Simulation summary

compound; case; method; quadrupole coupling eQVzz/h of ²⁵Mg [MHz]; field-gradient asymmetry η; net spin on the atom (in its Voronoi cell) [electrons]; net s spin on the atom (in its PAW sphere) [electrons]
B1 magnesium monoxide; technetium dopant on a magnesium site (Tc_{Mg}), charge +2, spin 3/2, about Oh symmetry, nucleus: Mg with 6 O at 2.05 to 2.15 Å, 3.04 Å from the atom with the most spin, mean of 12 alike; DFT-HSE06; -2.13; 0.28; 0.002; 0.001